Calculated properties

| Formula | Space group | System | Method | Shortest boron-copper distance [Å] |
|---|---|---|---|---|
| copper | Fm3̄m | Ti_Cu-B_i pair, 108-site cell, d_pair = 2.59 Å, 3 host neighbors in common, CN(B–Cu) = 6 | DFT (r2SCAN) | 1.93 |